* monoclinic hafnium oxide [P2_1/c, No. 14], Cu_i–Ba_Hf complex, charge 0, spin 1/2, about C1 symmetry, nucleus: Hf with 7 O at 2.05 to 2.30 Å, 3.8 Å from the atom with the most spin: PBEsol on HSE06 geometries (remark: hardly checked against measurements for such a metal; the isotropic part lacks core polarization) ¹⁷⁷Hf isotropic hyperfine parameter a_iso 4.92 MHz, ¹⁷⁷Hf dipolar HFC A_dip (A∥ = A_iso + 2A_dip) 1.27 MHz